Simulation summary

Ag$_{2}$Te$_{3}$Mo$_{3}$O$_{16}$ in C2, no. 5, neutral oxygen monovacancy (site 6 of 8), 24-atom simulation cell; LAK; net spin moment of the cell: 2 μB; largest spin moment on one atom: 0.870 μB
Mg5CuO6 in C2/m, Au substituting for Cu, 1 in 4; DFT-r2SCAN (remark: doubtful: a missing or small moment may come from starting with too little spin, or none); net spin moment of the cell: 2 μB
BN in F-43m, neutral F interstitial, 54-atom cell; DFT-r2SCAN; net spin moment of the cell: 1 μB
chromium gallium hafnium selenide (Cr$_{3}$GaHfSe$_{8}$) in R3m, no. 160, neutral fluorine at an interstitial site, 26-atom simulation cell; DFT-r2SCAN (remark: doubtful: the moment doesn't fit the electron count, so bands are partly filled on this k-mesh); net spin moment of the cell: 18.76 μB; largest spin moment on one atom: 3.064 μB
iron(III) titanate in C2/c, no. 15, vanadium atom occupying a titanium lattice site, 1 out of 4; TM; net spin moment of the cell: 1 μB; largest spin moment on one atom: 3.781 μB
In$_{2}$Ga$_{2}$P$_{3}$As in Cm, no. 8, lead atom occupying an indium lattice site (next to 4 P), 1 out of 8; DFT-HSE06 (remark: doubtful: a missing or small moment may come from starting with too little spin, or none); net spin moment of the cell: 0.000 μB; largest spin moment on one atom: 0.000 μB
MoSeTe in Imm2, no. 44, bismuth atom occupying a selenium lattice site (site 2 of 2), 1 out of 8; rVV10 (remark: doubtful: the moment doesn't fit the electron count, so bands are partly filled on this k-mesh); net spin moment of the cell: 0.766 μB; largest spin moment on one atom: 0.128 μB
Mg3BN3 in P63/mmc, Ta substituting for Mg (3-fold site), 1 in 24; DFT-r2SCAN (remark: doubtful: the moment doesn't fit the electron count, so bands are partly filled on this k-mesh); net spin moment of the cell: 2 μB; largest spin moment on one atom: 0.703 μB